{"compound": "Cl-covered Si(001)-2×1, strained by −1.5% in its plane", "system": "reaction Sn (second layer) + Si (top layer) → Sn (top layer) + Si (second layer) (direct exchange between the top two layers; the two bonded atoms swap places directly, with no adatom or vacancy to help), slab model with a 2.29 nm² lateral cell", "method": "RPBE//r2SCAN+rVV10", "remark": "not checked against measurements", "reaction barrier, largest energy increase from a minimum to a saddle [eV]": 2.40, "reverse activation barrier, largest minimum-to-saddle rise [eV]": 2.51}
{"compound": "non-crystalline SnO2", "system": "reaction Sn-O + CH3OH → Sn-OCH3 + H-O of one molecule with one Sn-O bond, one site selected for a low-lying product, d(Sn–O) = 2.09 Å, ∠Sn–O–Sn = 106° and 124° involving this bond, attacked Sn with 6 O neighbors, leaving O with 3 Sn", "method": "PBE0-D3(BJ) on r2SCAN+rVV10 geometries", "remark": "barely checked against measurements; a learned potential made the glass; other bonds change too; probably about 0.2 eV too low, to judge by coupled cluster on molecules; the search is unsure in glasses with a metal; includes the molecule's move from another atom, where it may react more easily; a higher saddle may lie on the way", "activation energy Ea from the lowest-energy pre-reaction state at the bond [eV]": 1.16}
{"compound": "otherwise H-covered 4H-SiC(000-1)", "system": "reaction PH3(g) → PH2* + H* (dissociative adsorption) at two neighbouring top atoms (bare C and bare C), 0.98 nm² cell", "method": "RPBE//r2SCAN+rVV10", "remark": "r2SCAN+rVV10 missed its lab check on barriers; a spin crossing wasn't calculated", "activation energy from the adsorbed state [eV]": 0.00, "apparent activation energy (TS relative to the separated reactants) [eV]": -0.97, "energy barrier of the reverse step [eV]": 2.30}
{"compound": "fluorinated monoclinic HfO2(-111), with 18.3 F per nm²", "system": "ligand transfer F* + SiFCl3 → Cl* + SiF2Cl2, which hands Cl to a top Hf atom (originally bonded to 5 F and 3 O), 1.31 nm² cell", "method": "RPBE//r2SCAN+rVV10", "remark": "r2SCAN+rVV10 missed its lab check on barriers; the barrier may be largely the molecule's release from another site; the starting site has a lower form; the surface is metastable, as it has a lower form", "activation energy from the adsorbed state [eV]": 1.25, "energy of the transition state relative to the isolated reactants [eV]": 1.76, "energy barrier of the back reaction from the adsorbed products [eV]": 0.47}
{"compound": "hydrogen-terminated germanium (111) with one Ge-H bond per top-layer atom", "system": "etch step (*Ge)GeH(OH)2 → *GeH + Ge(OH)2(g) (Ge(OH)2 leaving), simulation box with 1.25 nm² in-plane area", "method": "rev-vdW-DF2//r2SCAN+rVV10", "remark": "r2SCAN+rVV10 missed its lab check on barriers", "activation energy [eV]": 1.68, "energy barrier for the back reaction from the adsorbed product complex [eV]": 1.25}
{"compound": "Si(111)-2×2 with adatoms, otherwise clean", "system": "reaction F* + H* → HF(g) (recombinative desorption) at an adatom and the nearest rest atom (Ge-F and Ge-H), slab model with a 1.54 nm² lateral cell", "method": "HSE06-D3(BJ)//r2SCAN+rVV10", "remark": "r2SCAN+rVV10 missed its lab check on barriers", "activation energy [eV]": 1.83, "reverse barrier height with respect to the products in their adsorbed state [eV]": 0.56}
{"compound": "bare Si(111), with adatoms and rest atoms (2×2)", "system": "etch step CHF3(g) → CF2 (on 2 Si) + F (on 1 Si) + H (on 1 Si), with the surface's Si-Si parted (CHF3 breaking its C-F bond), 1.54 nm² cell", "method": "HSE06-D3(BJ)//r2SCAN+rVV10", "remark": "not checked against measurements", "activation energy from the adsorbed state [eV]": 1.08, "energy of the transition state relative to the isolated reactants [eV]": 0.81, "Eb,rev [eV]": 3.66, "max_(i<j) (Ej − Ei) along the reaction path [eV]": 1.08}
{"compound": "α-cristobalite SiO2(101) surface with a single-silanol density of 4.9 nm⁻²", "system": "reaction O-WCl3(OH)* + H2O → O-WCl2(OH)2* + HCl (co-reactant's ligand exchange; following O-H* + WCl5 → O-WCl4* + HCl and then O-WCl4* + H2O → O-WCl3(OH)* + HCl; the grafted W is bonded to one O and one OH of the surface), slab model with a 1.63 nm² lateral cell", "method": "ωB97M-V//r2SCAN+rVV10", "remark": "r2SCAN+rVV10 missed its lab check on barriers; a higher saddle may lie on the way; a lower path may exist", "activation energy from the adsorbed state [eV]": 1.15, "apparent activation energy (TS relative to the separated reactants) [eV]": -0.02, "reverse barrier height with respect to the products in their adsorbed state [eV]": 0.14, "effective energy barrier including the desorption step (largest climb from any state to any later state) [eV]": 1.41}
{"compound": "clean GaAs(110), strained by +1.5% in its plane", "system": "reaction PH3(g) → PH2* + H* (dissociative adsorption; PH2 goes to the Ga atom and H to the As atom) at two bonded surface atoms (bare Ga and bare As), 1.39 nm² cell", "method": "HSE06-D3(BJ)//r2SCAN+rVV10", "remark": "r2SCAN+rVV10 missed its lab check on barriers", "activation energy from the adsorbed state [eV]": 1.39, "apparent activation energy (TS relative to the separated reactants) [eV]": 0.43, "energy barrier of the reverse step [eV]": 1.18}
{"compound": "InP(110) at zero adsorbate coverage", "system": "etch step CCl4(g) → CCl3 (near the surface, with no covalent bond to it) + Cl (on 1 In) (CCl4 breaking its C-Cl bond), periodic surface cell, 1.47 nm² in area", "method": "RPBE//r2SCAN+rVV10", "remark": "not checked against measurements", "activation energy from the adsorbed state [eV]": 0.59, "energy of the transition state relative to the isolated reactants [eV]": 0.92, "Eb,rev [eV]": 0.12, "max_(i<j) (Ej − Ei) along the reaction path [eV]": 0.92}
{"compound": "a-InGaZnO4 slab with a surface OH concentration of 6.9 per nm²", "system": "reaction O-H* + Sn(iPr)(NMe2)3 → O-Sn(iPr)(NMe2)2* + HNMe2 (first ligand exchange), simulation box cross-sectional area: 1.16 nm2", "method": "r2SCAN+rVV10", "remark": "this method missed its lab check on barriers; a barrierless path may exist; one patch of a glass that a learned potential made", "activation energy from the adsorbed state [eV]": 0.13, "ΔE‡ relative to separated reactants [eV]": -1.58, "back-reaction barrier from the surface-bound products [eV]": 0.78, "overall Ea (max. rise from any state to a later state, incl. desorption) [eV]": 0.57}
{"compound": "Si40O70 model of amorphous SiOₓ with x = 1.75", "system": "reaction Si-Si + NH3 → Si-NH2 + H-Si of one molecule with one Si-Si bond, for a typical Si–Si bond of 2.31 Å, with 3 O and 1 Si neighbors on the attacked atom and 3 O and 1 Si on the leaving atom, whose other bonds make angles of 104°, 112° and 113° with this bond", "method": "PBE0-D3(BJ) on r2SCAN+rVV10 geometries", "remark": "barely checked against measurements; the glass is a bond-switching model; other bonds change too; probably about 0.2 eV too low, to judge by coupled cluster on molecules; includes the molecule's move from another atom, where it may react more easily", "activation energy Ea from the lowest-energy pre-reaction state at the bond [eV]": 3.01}
{"compound": "(001) SnF4 surface", "system": "ligand transfer F* + TiCl4 → Cl* + TiFCl3, which hands Cl to a top Sn atom (originally bonded to 6 F; already with 1 Cl in place of as many F), periodic surface cell, 1.65 nm² in area", "method": "r2SCAN+rVV10", "remark": "this method missed its lab check on barriers; a lower path may exist; the saddle may be that of another motion", "activation energy from the adsorbed state [eV]": 0.71, "energy of the transition state relative to the isolated reactants [eV]": 0.29, "energy barrier of the back reaction from the adsorbed products [eV]": 0.08}
{"compound": "ZrN(100) at zero adsorbate coverage", "system": "etch step CHF3(g) → CHF2 (on 2 Zr) + F (on 1 Zr) (CHF3 breaking its C-F bond), periodic surface cell, 1.36 nm² in area", "method": "rev-vdW-DF2//r2SCAN+rVV10", "remark": "not checked against measurements; its electronic state is in doubt", "activation energy from the adsorbed state [eV]": 0.58, "energy of the transition state relative to the isolated reactants [eV]": 0.24, "Eb,rev [eV]": 3.17, "max_(i<j) (Ej − Ei) along the reaction path [eV]": 0.58}
{"compound": "hydroxylated anatase TiO2(001), with 4.7 terminal OH per nm²", "system": "reaction O-H* + TiCp2Cl2 → O-Ti(C5H5)2Cl* + HCl (first ligand exchange), 1.28 nm² cell", "method": "RPBE//r2SCAN+rVV10", "remark": "r2SCAN+rVV10 missed its lab check on barriers; a lower path may exist", "reaction barrier, largest energy increase from a minimum to a saddle [eV]": 1.43, "apparent activation energy (TS relative to the separated reactants) [eV]": 1.37, "reverse activation energy from an intermediate [eV]": 0.62}
{"compound": "hydroxylated α-Al2O3(0001) with 15.3 bridging OH/nm²", "system": "reaction O-H* + Ni(iPr-amd)2 → O-Ni(iPr-amd)* + HiPr-amd (first ligand exchange; iPr-amd = N,N'-diisopropylacetamidinato), slab model with a 1.37 nm² lateral cell", "method": "rev-vdW-DF2//r2SCAN+rVV10", "remark": "r2SCAN+rVV10 missed its lab check on barriers; a higher saddle may lie on the way; a spin crossing wasn't calculated; crowded by its periodic images", "activation energy from the adsorbed state [eV]": 1.36, "apparent activation energy (TS relative to the separated reactants) [eV]": -0.46, "reverse barrier height with respect to the products in their adsorbed state [eV]": 0.57}
{"compound": "clean InAs(001)(2×4)-β2", "system": "reaction PH2C(CH3)3(g) → PHC(CH3)3* + H* (dissociative adsorption; PHC(CH3)3 goes to the In atom and H to the As atom) at a threefold atom at the trench's edge and the dimer atom that it bears (bare In and bare As), slab model with a 2.96 nm² lateral cell", "method": "rev-vdW-DF2//r2SCAN+rVV10", "remark": "r2SCAN+rVV10 missed its lab check on barriers", "activation energy from the adsorbed state [eV]": 1.23, "apparent activation energy (TS relative to the separated reactants) [eV]": 0.27, "energy barrier of the reverse step [eV]": 0.75}
{"compound": "unpassivated clean GaAs(110) surface", "system": "reaction Ga(CH3)3(g) → Ga(CH3)2* + CH3* (dissociative adsorption; Ga(CH3)2 goes to the Sb atom and CH3 to the Ga atom) at two bonded surface atoms (bare Ga and bare Sb), slab model with a 1.35 nm² lateral cell", "method": "HSE06-D3(BJ)//r2SCAN+rVV10", "remark": "r2SCAN+rVV10 missed its lab check on barriers", "activation energy from the adsorbed state [eV]": 0.24, "apparent activation energy (TS relative to the separated reactants) [eV]": -0.79, "energy barrier of the reverse step [eV]": 0.65, "ΔE‡_overall, largest rise from any state to a subsequent one [eV]": 0.24}
{"compound": "AlAs (110) surface, otherwise clean", "system": "reaction AsH2C(CH3)3(g) + Cl* → AsHC(CH3)3* + HCl(g) (exchange with a surface group; the molecule's H atom bonds to the surface group's Cl atom, and the rest of the molecule stays on the surface) at a surface Al atom, H on an adjacent As, 1.36 nm² surface cell", "method": "ωB97M-V//r2SCAN+rVV10", "remark": "not checked against measurements; no saddle was found", "activation energy from the adsorbed state [eV]": 2.56}
{"compound": "bare monoclinic WO3(001)", "system": "etch step *OH + *OH → *O + H2O(g) (H2O forming from OH and a neighbouring OH; once the site has reacted with 2 HBr), 1.08 nm² cell", "method": "HSE06-D3(BJ)//r2SCAN+rVV10", "remark": "not checked against measurements; the initial surface may have a lower form", "activation energy [eV]": 0.75, "energy barrier of the back reaction from the adsorbed products [eV]": 1.14}
{"compound": "(2×1)-reconstructed diamond(100) surface, each dimer carbon bonded to a single F", "system": "etch step (*C)2(*CF)CF + HF(g) → (*C)2CF2 + *CHF (HF breaking the C-C dimer bond), simulation box with 1.01 nm² in-plane area", "method": "HSE06-D3(BJ)//r2SCAN+rVV10 with a CCSD(T) cluster correction", "remark": "r2SCAN+rVV10 missed its lab check on barriers", "activation energy from the adsorbed state [eV]": 6.88, "E(TS) − E(separated reactants) [eV]": 6.82, "Ea (reverse) [eV]": 1.01, "effective activation energy Ea,eff (greatest rise from any state to any later state) [eV]": 6.88}
{"compound": "non-crystalline HfSiO4", "system": "reaction Si-O + H2S → Si-SH + H-O of one molecule with one Si-O bond, single 1.61 Å Si–O bond, a low-TS, low-product choice, attacked Si linked to 4 O, leaving O linked to 1 Si and 1 Hf at an angle of 137° to the bond", "method": "r2SCAN+rVV10", "remark": "barely checked against measurements; a learned potential made the glass; other bonds change too; probably about 0.2 eV too low, to judge by coupled cluster on molecules; the search is unsure in glasses with a metal; the highest of 2 saddles; includes the molecule's move from another atom, where it may react more easily; the attacked bond doesn't fully break; a higher saddle may lie on the way", "activation energy Ea from the lowest-energy pre-reaction state at the bond [eV]": 0.58}
{"compound": "Si3N4 (amorphous, surface F: 4.3 nm⁻², surface NH: 4.3 nm⁻²)", "system": "etch step (*N)3SiF + CF4(g) → (*N)2SiF2 + *N(CF3) (CF4 breaking the Si-N back bond), site: Si, initial bonds: F 1.58 Å, N 1.73 Å, N 1.77 Å, N 1.80 Å, bond broken: 1.73 Å, cell area: 1.16 nm²", "method": "rev-vdW-DF2//r2SCAN+rVV10", "remark": "r2SCAN+rVV10 missed its lab check on barriers; a lower path may exist; a structure isn't fully relaxed; its edge-sharing tetrahedra may be unusually reactive; one patch of a glass that a learned potential made; one site of one small amorphous model; the surface is metastable, as it has a lower form", "activation energy from the adsorbed state [eV]": 3.44, "E(TS) − E(separated reactants) [eV]": 3.19, "Ea (reverse) [eV]": 2.53, "effective activation energy Ea,eff (greatest rise from any state to any later state) [eV]": 3.44}
{"compound": "bare zinc-blende ZnS(110)", "system": "etch step *ZnF + HF(g) → *ZnF-F + H (on 1 S) (HF splitting its H-F bond; once the site has reacted with 1 HF), periodic surface cell, 1.22 nm² in area", "method": "RPBE//r2SCAN+rVV10", "remark": "not checked against measurements; a barrierless path may exist; a higher saddle may lie on the way; the saddle covers only a later part of the step", "activation energy from the adsorbed state [eV]": 1.16, "energy of the transition state relative to the isolated reactants [eV]": 0.43, "max_(i<j) (Ej − Ei) along the reaction path [eV]": 1.16}
{"compound": "pristine (110) facet of GaP", "system": "reaction Te(C2H5)2(g) → TeC2H5* + C2H5* (dissociative adsorption; TeC2H5 goes to the Ga atom and C2H5 to the P atom) at two bonded surface atoms (bare Ga and bare P), simulation box cross-sectional area: 1.25 nm2", "method": "HSE06-D3(BJ)//r2SCAN+rVV10", "remark": "r2SCAN+rVV10 missed its lab check on barriers", "activation energy from the adsorbed state [eV]": 2.03, "ΔE‡ relative to separated reactants [eV]": 0.31, "Ea (reverse) [eV]": 2.53}
{"compound": "amorphous La2Si2O7", "system": "reaction Si-O + NH3 → Si-NH2 + H-O of one molecule with one Si-O bond, at one 1.62 Å bond picked for a low transition state, with the attacked Si bonded to 4 O, and the leaving O to 1 Si and 2 La at angles of 85° and 125° to the bond", "method": "r2SCAN on r2SCAN+rVV10 geometries", "remark": "barely checked against measurements; a learned potential made the glass; other bonds change too; probably about 0.2 eV too low, to judge by coupled cluster on molecules; the search is unsure in glasses with a metal; the highest of 3 saddles; includes the molecule's move from another atom, where it may react more easily; a higher saddle may lie on the way", "activation energy Ea from the lowest-energy pre-reaction state at the bond [eV]": 1.56}
{"compound": "a-SiCN:H with 21 at.% H (modeled as Si46N32C26H28)", "system": "reaction Si-H + HBr → Si-Br + H2 of one molecule with one Si-H bond, at the bond with the lowest-energy activated complex found", "method": "r2SCAN on r2SCAN+rVV10 geometries", "remark": "barely checked against measurements; the glass is a bond-switching model; this glass's gap and easiest reactions may be those of defects; probably about 0.2 eV too low, to judge by coupled cluster on molecules; the molecule may have easier ways to react", "activation energy Ea from the lowest-energy pre-reaction state at the bond [eV]": 0.61}
{"compound": "hydrogen-covered germanium (001) 2×1 surface", "system": "reaction SiH3(g) + H* → SiH4(g) (abstraction by a radical) at a surface Sn atom next to Ge, slab model with a 2.56 nm² lateral cell", "method": "r2SCAN+rVV10", "remark": "this method missed its lab check on barriers; no saddle was found", "Ea from the start of the path [eV]": 0.00, "effective energy barrier including the desorption step (largest climb from any state to any later state) [eV]": 0.22}
{"compound": "unpassivated clean GaSb(110) surface", "system": "reaction Te(C2H5)2(g) → TeC2H5* + C2H5* (dissociative adsorption; TeC2H5 goes to the Sb atom and C2H5 to the Ga atom) at two bonded surface atoms (bare Ga and bare Sb), slab model with a 1.58 nm² lateral cell", "method": "HSE06-D3(BJ)//r2SCAN+rVV10", "remark": "r2SCAN+rVV10 missed its lab check on barriers", "activation energy from the adsorbed state [eV]": 1.88, "apparent activation energy (TS relative to the separated reactants) [eV]": 0.24, "energy barrier of the reverse step [eV]": 1.20}
{"compound": "clean Rh(111)", "system": "reaction NMe2* → NMe* + CH3* (ligand's decomposition on a metal; following HNMe2 → NMe2* + H), slab model with a 0.99 nm² lateral cell", "method": "rev-vdW-DF2//r2SCAN+rVV10", "remark": "not checked against measurements; its electronic state is in doubt; r2SCAN+rVV10's magnetism here may be an artefact", "activation energy [eV]": 1.53, "energy barrier of the reverse step [eV]": 1.65}
{"compound": "H/InN(0001)", "system": "reaction GeH4(g) + H* → GeH3* + H2(g) (exchange with a surface group; the molecule's H atom bonds to the surface group's H atom, and the rest of the molecule stays on the surface) at a surface In atom, θ(H) = 3/4, in-plane cell area 1.30 nm²", "method": "rev-vdW-DF2//r2SCAN+rVV10", "remark": "not checked against measurements", "activation energy from the adsorbed state [eV]": 0.75, "apparent activation energy (TS relative to the separated reactants) [eV]": 0.28, "reverse barrier height with respect to the products in their adsorbed state [eV]": 0.88}
{"compound": "clean GaN(10-10) but for one Mg atom in the closest like top site not directly bonded to the site", "system": "reaction NH3(g) + CH3* → NH2* + CH4(g) (exchange with a surface group; the molecule's H atom bonds to the surface group's C atom, and the rest of the molecule stays on the surface) at a surface Ga atom, H on an adjacent N, 1.32 nm² surface cell", "method": "HSE06-D3(BJ)//r2SCAN+rVV10", "remark": "not checked against measurements", "activation energy from the adsorbed state [eV]": 1.63, "apparent activation energy (TS relative to the separated reactants) [eV]": 0.02, "reverse barrier height with respect to the products in their adsorbed state [eV]": 0.90}